Simulation summary

Q: What does r2SCAN on HSE06 geometries give for Ga-site Pb (Pb_Ga) in α-GaN (charge 0, spin 1/2, about C3v symmetry, nucleus: Ga with 4 N at 1.92 to 1.96 Å, 3.96 Å from the atom with the most spin, mean of 6 alike) (remark: the isotropic part lacks core polarization; in a test radical the isotropic part was over 25% off the all-electron value)?
A: The A_iso(⁶⁹Ga) is -16.2 MHz and the Ga-69 dipolar hyperfine constant A_dip (A∥ = A_iso + 2A_dip) is 0.45 MHz.